DFT results

Compound, Space group, Case, Method, Remark, Result
hcp Ru(0001) / 15.9 O atoms per nm² / fcc Rh(111) junction, -, "bottom-to-top order, ≤0.3% strain, close-packed directions aligned", RPBE, the same calculation in r2SCAN missed its lab check; an idealized interface, work of separation (at the weakest cut) 0.34 J/m²
wurtzite GaN, P63mc, "H on N's site, neutral, H relaxed off the site, like an interstitial beside a vacancy, 1e20 defects/cm³, averaged over directions", PBEsol (partly with r²SCAN force constants) + T-matrix and Boltzmann transport, "the same calculation in r2SCAN missed its lab check; from a small supercell, whose images affect the defect strongly", reduction of the lattice thermal conductivity at 300 K 65 %; added thermal resistivity at 300 K 8.2 m K/kW
"Cd-doped GaAs (F-43m, 3.4×10²⁰ cm⁻³, 1.56% of Ga sites substituted)", -, "without spin-orbit coupling, periodic arrangement of neutral dopant atoms, undoped bulk r2SCAN cell dimensions", r²SCAN, the same calculation in HSE06 missed its lab check, rise of the absorption edge (undoped host with as many holes in rigid bands) 0.284 eV; optical effective mass (undoped host with as many holes in rigid bands) 0.396 m_e; unscreened plasma energy (undoped host with as many holes in rigid bands) 1.09 eV
zincite (ZnO), -, "(N_O–V_Zn) defect complex, charge +1, spin 1, about C1 symmetry, nucleus: N with 1 O at 1.24 Å and 3 Zn at 2.14 to 2.19 Å, part of the defect and with the most spin", HSE06, -, isotropic ¹⁴N hyperfine coupling a 11.5 MHz; axial ¹⁴N hyperfine coupling b (A∥ = a + 2b) -12.1 MHz; quadrupole coupling eQVzz/h of ¹⁴N 1.88 MHz; field-gradient asymmetry η 0.11; net spin on the atom (in its Voronoi cell) 0.866 electrons; net s spin on the atom (in its PAW sphere) 0.018 electrons
SiO₂ on strained Si₀.₅Ge₀.₅(001) lattice-matched in plane to Si, -, O atom (bonded to 2 Si at 1.60 to 1.64 Å with an angle of 150°; 3.0 Å from the defect's centre; 4.2 Å into the amorphous SiO2 from the interface) at interstitial H (charge -1; 4.5 Å into the amorphous SiO2 from the interface) in a stack, r²SCAN ΔSCF on HSE06 geometries, atoms' shifts narrowly missed their lab check; one small model of the interface; the alloy is an ordered stand-in, core-level O 1s binding-energy shift (relative to the mean line inside the amorphous SiO2 without the defect) -1.08 eV
NbF₅ adsorbed on the hydroxylated α-Al₂O₃ (0001) surface (15.3 bridging OH nm⁻²), -, "molecular adsorption, coverage 0.73 nm⁻²", r²SCAN+rVV10, a bond of the surface opens, "shortest bond from adsorbate Nb to surface O 2.12 Å; shortest hydrogen bond (O-H···F, from the surface's H to the acceptor) 1.88 Å; largest change in Nb-F bond length on adsorption 0.053 Å"
α-cristobalite SiO2(101) with 4.9 single silanols per nm², -, "band of the bend of OH bonded to Si (mixed with the Si-O stretch of OH bonded to Si; one mode per cell) at the reacting site before the step O-HfCl3* + H2S → O-HfCl2(SH)* + HCl (earlier: HfCl4 binds at O-H and loses Cl as HCl), 1.6 nm² cell", rev-vdW-DF2, not checked against measurements, "infrared intensity (per cell, field normal to the surface) 53 km/mol"
gas-phase dissociation V(NMe2)2 → V(NMe2) + NMe2, -, -, B2GP-PLYP-D3(BJ)//ωB97X-D3(BJ), not checked against measurements, bond dissociation energy at 0 K 3.28 eV
gas-phase reaction Al(C2H5)I2 → AlHI2 + C2H4, -, -, PBE0-D3(BJ), the same calculation in ωB97M-V missed its lab check, reaction enthalpy at 298 K 146.4 kJ/mol; reaction entropy at 298 K and 1 bar 142 J/(mol K)
hexagonal LiPt, No. 187, geometry optimized at the r²SCAN level, r²SCAN+SOC + Boltzmann transport with a constant relaxation time, the same calculation in r2SCAN missed its lab check on Hall coefficients for a constant mean free path; the mean Hall coefficient's sign depends on the scattering that is assumed; so anisotropic that a polycrystal's value can lie far from the mean, ordinary weak-field Hall coefficient at 295 K (negative if electron-like) (field along a) -0.777 ×10⁻¹⁰ m³/C; ordinary weak-field Hall coefficient at 295 K (negative if electron-like) (field along c) 1.64 ×10⁻¹⁰ m³/C; ordinary weak-field Hall coefficient at 295 K (negative if electron-like) (averaged over directions) 0.030 ×10⁻¹⁰ m³/C
Ir(C₂H₄) adsorbed on Ir(111) with an I precoverage of 3.9 nm⁻², -, surface cell area 1.03 nm², optB88-vdW//rev-vdW-DF2, the same calculation in rev-vdW-DF2 missed its lab check on clean surfaces, "formation energy (against Ir(s), CH4(g) and H2(g)) 2.01 eV; change in adsorption energy from the clean surface (positive if weaker) -0.02 eV"
"aqueous Si(OH)₂F-OSi(OH)₃ + H₂O₂ reaction (Si–O cleaved, etchant O–O bond preserved, SiO₂ cluster model)", -, "3 additional explicit water molecules, 1 M etchant, associative mechanism", PBE0-D3(BJ)/SMD//B3LYP-D4, this method missed its lab check; the change with temperature is unreliable, "log10 of the Eyring rate per bond in s⁻¹ (80 °C, 1 mol/L of etchant) -0.4"
near-surface N diffusion into the Si-terminated NiSi₂(111) slab, -, "2.0 × 10¹⁴ N atoms/cm², migration from the most favorable site no deeper than 2.58 Å to the most favorable one 2.58–5.16 Å deep", BEEF-vdW on rescaled rev-vdW-DF2 geometries, "not checked against measurements; a whole plane shifted sideways, so it may depend on the slab's size", overall barrier (without zero-point energy) 0.69 eV
monoclinic (P21/c) Hf0.5Zr0.5O2 with Si on 6.25% of the cation sites, -, "clamped to the polar phase's (001) plane at -2% biaxial strain, in its own lowest orientation, one quasi-random Hf15Zr15Si2O64 cell", PBEsol, not checked against measurements; the monoclinic phase is strongly distorted, energy relative to the polar Pca21 film -37.4 meV per formula unit
Sr-Ge co-doped wurtzite GaN with 16.7% Sr and 16.7% Ge on the cation sites, -, "unstressed single-domain crystal, disorder represented by a single Ga₃₂Sr₈Ge₈N₄₈ quasirandom cell", PBEsol, not checked against measurements; linear only in small strains, elastic constant C11 237 GPa; elastic constant C12 105 GPa; elastic constant C13 79 GPa; elastic constant C33 225 GPa; elastic constant C44 63 GPa
ring-C6 adsorbed on Si-terminated Mo3Si(110), -, ring-C6: a ring of bare carbon atoms, rev-vdW-DF2, this method missed its lab check, formation energy (against CH4(g) and H2(g)) 11.20 eV